At the DFT (r2SCAN) level, Pd5InBi [P4/mmm] shows a shortest Pd–Bi bond length of 2.76 Å, a shortest Pd–In bond length of 2.81 Å and a distance between nearest palladium atoms of 2.81 Å.

At the DFT (r2SCAN) level, the Mössbauer hyperfine parameters of 99Ru in Ca2Ru2CAs2 [C2/m] shows a δIS (Ru, rel. to Ru metal) of -0.22 mm/s, an e²qQ for Ru of 0.24 mm/s, an EFG tensor eigenvalue Vzz for Ru of 3.05 ×10²¹ V/m² and an EFG asymmetry parameter η at the Ru site of 0.78.

At the DFT (r2SCAN) level, Y2Mn2Ga2C [C2/m] shows an atomic volume of 17.6 Å3/atom.

According to r2SCAN shifted to the HSE06 gap, MgBeS2 [I-42d] has a long-wavelength index of refraction of 2.10, a high-frequency dielectric constant ε∞ of 4.41, a RI at 589 nm of 2.16, a static electronic birefringence of 0.005, a Δn at 589 nm of 0.005 and a constringence of 28.

According to DFT (r2SCAN), ScFeIn5 [P4/mmm] has a shortest Fe–In bond length of 2.72 Å, a distance between nearest indium atoms of 2.98 Å and a shortest Sc–In bond length of 3.16 Å.

According to r2SCAN+rVV10, La2SnSb [Cmcm] has an interband ε2 at 0.5 eV of 19, an interband ε2 at 0.75 eV of 15, an interband ε2 at 1 eV of 17, an interband ε2 at 1.25 eV of 12, an interband ε2 at 1.5 eV of 9.8 and an interband ε2 at 2 eV of 13.

At the r2SCAN+rVV10 level, RbAuBr3 [C2/m] shows a bulk-to-shear modulus ratio of 3.07, a longitudinal elastic wave velocity (vl) of 2.21 km/s, a shear wave velocity of 1.05 km/s, an average speed of sound of 1.19 km/s, a θ_Debye of 111 K and a minimum lattice thermal conductivity of 0.24 W m⁻¹ K⁻¹.

According to DFT (r2SCAN), La2Ni16Cu [R3m] has a mean atoms-in-molecules (AIM) charge on La of 1.49 e, a mean atoms-in-molecules (AIM) charge on Ni of -0.19 e and a mean atoms-in-molecules (AIM) charge on Cu of 0.04 e.

According to DFT (r2SCAN), Co2ZnGa [P4/mmm] has a reflectance (λ = 450 nm) of 49 %, a reflectance (λ = 550 nm) of 53 %, a reflectance (λ = 633 nm) of 52 % and a reflectance (λ = 650 nm) of 52 %.

At the hybrid DFT (HSE06) level, Ba2YbReO6 [Fm-3m] shows a computed band gap Eg of 0.70 eV.

At the r2SCAN+rVV10 level, K6Br2Cl3F [C2/m] shows an avg. Bader vol. (K) of 21.5 Å³, an avg. Bader vol. (Br) of 44.0 Å³, an avg. Bader vol. (Cl) of 39.1 Å³ and an avg. Bader vol. (F) of 24.1 Å³.

At the DFT (r2SCAN) level, Ta4CN3 [Pm-3m] shows an interband ε2 at 0.5 eV of 128, an interband ε2 at 0.75 eV of 55, an interband ε2 at 1 eV of 22, an interband ε2 at 1.25 eV of 11, an interband ε2 at 1.5 eV of 8.6 and an interband ε2 at 2 eV of 7.9.